DFT results

Task: estimate the r2SCAN result for CoPtNi4Si6 in Pmm2.
Answer: formation enthalpy -0.42 eV/atom

Q: What does SevenNet-l3i5 (machine-learned potential) give for NbP6O12 in R-3?
A: The formation enthalpy is -1.78 eV/atom.

Task: estimate the RPA@r2SCAN result for PdCoNi2Ge2 in P-6m2.
Answer: formation enthalpy -0.14 eV/atom

Task: estimate the MS0 result for SnTiO3 in I4/m (remark: doubtful: it includes the strain energy of another functional's geometry).
Answer: formation enthalpy -2.46 eV/atom

Task: estimate the PBEsol result for CdSn3S3Se in R3m.
Answer: formation enthalpy -0.46 eV/atom

Task: estimate the HSE06 result for ordered CdGe0.5Si0.5As2 in I-42m (remark: doubtful: it includes the strain energy of another functional's geometry).
Answer: formation enthalpy -0.10 eV/atom

Task: estimate the rVV10 result for C46H44N6Se2 in P-1.
Answer: formation enthalpy -0.04 eV/atom

Q: What does r2SCAN give for Co2PtAl4 in Imm2?
A: The formation enthalpy is -0.36 eV/atom.

Q: What does MS2 give for Ag6SbPSe6 in R3 (remark: doubtful: it includes the strain energy of another functional's geometry)?
A: The formation enthalpy is -0.03 eV/atom.

Task: estimate the PBEsol result for TiNbNiSi3 in Amm2.
Answer: formation enthalpy -0.54 eV/atom

Q: What does SCAN+rVV10 give for SnTiSe4 in C2/m (remark: doubtful: it includes the strain energy of another functional's geometry)?
A: The formation enthalpy is -0.75 eV/atom.

Q: What does HSE06 give for Ni6In in R-3 (remark: doubtful: the cell isn't fully relaxed)?
A: The formation enthalpy is -0.07 eV/atom.

Task: estimate the rSCAN result for Hf4C3S in Cmmm (remark: doubtful: it includes the strain energy of another functional's geometry).
Answer: formation enthalpy -1.25 eV/atom

Task: estimate the HSE06 result for NaCdCl3 in R-3 (remark: doubtful: it includes the strain energy of another functional's geometry).
Answer: formation enthalpy -1.49 eV/atom

Task: estimate the PET-OMAD-S (machine-learned potential) result for Li8Si in I4/mmm.
Answer: formation enthalpy -0.09 eV/atom

Task: estimate the r2SCAN result for CdSnMg2O4 in Pmm2.
Answer: formation enthalpy -1.79 eV/atom

Task: estimate the PBEsol result for Ba5Sb2OS in P4/mmm.
Answer: formation enthalpy -1.64 eV/atom

Task: estimate the r2SCAN result for Pt4Ni3Ga in I4/mmm (remark: doubtful: it includes the strain energy of another functional's geometry).
Answer: formation enthalpy -0.30 eV/atom

Task: estimate the HSE06 result for Ir3Rh5 in P4/mmm (remark: doubtful: it includes the strain energy of another functional's geometry).
Answer: formation enthalpy -0.03 eV/atom

Q: What does SevenNet-0 (machine-learned potential) give for Ir2Pd2CoNi3Si4 in Pmm2?
A: The formation enthalpy is -0.62 eV/atom.

Task: estimate the PBEsol result for Co7Pd2 in P-62m.
Answer: formation enthalpy 0.13 eV/atom

Task: estimate the PET-OMAD-S (machine-learned potential) result for CsKBi3 in Fmmm.
Answer: formation enthalpy -0.29 eV/atom

Q: What does r2SCAN give for Hg3SeTe2 in Cm (Cm atomic arrangement)?
A: The formation enthalpy is -0.20 eV/atom.

Q: What does PBEsol give for NaLuRhSb in P4222?
A: The formation enthalpy is -0.38 eV/atom.